We ran HSE06 on Nb substitution at W paired with a neighbouring H adatom, free-standing 2D 2H-WSe2 (remark: the same atoms are lower as another defect; such sites, shapes and spins missed their lab check) and found that its Nb–Se bond length to the nearest neighbor (q = -1) is 2.56 Å, its Bader charge of the Nb atom in charge state -1 is 1.46 e, its H–Se bond length to the nearest neighbor (q = -1) is 1.55 Å, its height of hydrogen above the surface atomic plane of the 2D layer (charge state -1) is 1.19 Å and its Bader charge of the H atom in charge state -1 is -0.10 e.